DFT results

According to PET-OMat, anharmonic (SCPH), on a structure that the potential relaxed and DFT didn't, AcZn3As3 (P63/mmc) (temperature: 600) has an onset temperature of phonon stability (SCPH, ML potential) of 970 K and an anharmonicity measure σ^A at 600 K without zero-point motion (SCPH, machine-learned potential) of 0.41.